{"compound": "VGeSi", "space_group": "Fdd2, orthorhombic", "method": "LDA (VWN)", "D(E) averaged from about 0.2 eV below to about 0.2 eV above E_F [states/eV per atom]": 0.597}
{"compound": "CrCo2Al", "space_group": "Fm-3m", "system": "+1.5% biaxial strain in the (111) plane", "method": "PBE", "net spin moment [Bohr magnetons per atom]": 0.75, "measured": "unstrained CrCo2Al (Fm-3m): saturation moment per atom 0.325 μB (approximate value, sample possibly site-disordered)"}
{"compound": "beta-MoGe2", "system": "(001) in-plane biaxial strain of -1%", "method": "PBEsol", "ε_zz (z normal to the (001) plane) [%]": 0.508}
{"compound": "TiNbInC", "space_group": "P6_3mc, hexagonal", "method": "r²SCAN", "calculated energy band gap [eV]": 0.00}
{"compound": "ordered Hf0.5Ti0.5O2", "space_group": "I-4m2, tetragonal", "system": "(110) in-plane biaxial strain of +1.5%", "method": "RPBE", "volume per atom [Å³/atom]": 13.4}
{"compound": "ordered GaTe0.25Se0.25S0.5", "system": "isolated sheet", "method": "r²SCAN", "harmonic average of the effective mass of holes over crystal directions [m_e]": 0.214}
{"compound": "Ba2ScTaO6", "space_group": "P4/mmm, tetragonal", "method": "PBEsol", "remark": "doubtful", "electron effective mass m* [m_e]": 0.45}
{"compound": "rock-salt HfC", "system": "under 20 GPa pressure", "method": "PW91", "D(E) averaged from about 0.2 eV below to about 0.2 eV above E_F [states/eV per atom]": 0.138, "intraband plasma frequency ω_p (isotropic average) [eV]": 3.529, "orientation-averaged ρλ product [10⁻¹⁶ Ω m²]": 28.00}
{"compound": "ScInO3", "space_group": "C2/m", "system": "on the lattice of ScGaO3", "method": "PBE", "electron effective mass m* [m_e]": 0.38}
{"compound": "In2Ga3AlSb6", "space_group": "P3m1, trigonal", "method": "PBE", "volume per atom [Å³/atom]": 32.5}
{"compound": "HfSnS2Se2", "space_group": "P3m1, trigonal", "system": "+3% (0001) biaxial strain, out-of-plane dimension fixed", "method": "PET-OMat-S+D3(BJ) (machine-learned potential)", "strain-induced change in total energy [meV/atom]": 19.52, "average in-plane stress (tensile positive) [GPa]": 4.071}
{"compound": "WSSe", "system": "isolated sheet, uniaxial strain ε_xx = +1%, x ∥ shortest lattice vector", "method": "GLLB-SC", "electron effective mass m* [m_e]": 0.30}
{"compound": "Mg2Pd3O8", "space_group": "P63mc", "method": "PBE0@PBE", "calculated direct gap E_g,dir [eV]": 3.212}
{"compound": "HfZr2SiN2", "space_group": "Amm2, orthorhombic", "method": "SevenNet-l3i5 (machine-learned potential)", "formation energy per atom [eV per atom]": -1.03}
{"compound": "θ-Al2O3", "space_group": "C2/m, monoclinic", "system": "under 7.5 GPa pressure", "method": "PBEsol", "electron effective mass m* [m_e]": 0.38}
{"compound": "Na6ZnSn2", "space_group": "C2/m, monoclinic", "method": "PBE", "formation energy per atom [eV per atom]": -0.16}
{"compound": "CSi11", "space_group": "Cm", "method": "PBEsol", "formation energy per atom [eV per atom]": 0.13}
{"compound": "Ga2Al2PN3", "space_group": "Amm2, orthorhombic", "system": "ordered Ama2 structure", "method": "PBE", "ρ_calc [g/cm3]": 4.138, "mean NN distance [Å]": 1.999, "a-axis length [Å]": 3.357, "b-axis lattice constant [Å]": 6.714, "lattice parameter c [Å]": 9.487}
{"compound": "rock-salt ZrN", "method": "PBEsol", "ρ_calc [g/cm3]": 7.399, "mean NN distance [Å]": 2.277, "a-axis length [Å]": 4.554, "minimum distance from Zr to any other atom [Å]": 2.277, "measured": "density 7.349 g/cm³ (NaCl type, X-ray density), a = 4.61 Å (rock salt)"}
{"compound": "HfPtSi", "space_group": "F-43m, cubic", "system": "(110) in-plane biaxial strain of -1%", "method": "PBE", "ε(0)": 19.2}
{"compound": "ordered Hg0.25Zn0.75S", "space_group": "P3m1, trigonal", "method": "PW91", "electron effective mass m* [m_e]": 0.12}
{"compound": "NbO2", "space_group": "I4_1/amd, tetragonal", "system": "using the TiO2 cell parameters", "method": "PBE", "D(E) averaged from about 0.2 eV below to about 0.2 eV above E_F [states/eV per atom]": 0.248}
{"compound": "HfSeTe", "space_group": "C2/m, monoclinic", "system": "[010] axis strained uniaxially by -1.5%", "method": "PBE+D3(BJ)", "N(E_F) [states/eV per atom]": 0.163, "strain-induced change in total energy [meV/atom]": 1.540, "tension-positive uniaxial stress [GPa]": -1.175}
{"compound": "Sr2MnAlO6", "space_group": "P4/mmm, tetragonal", "system": "using the Sr2MnFeO6 cell parameters", "method": "PBE", "net spin moment [Bohr magnetons per atom]": 0.23}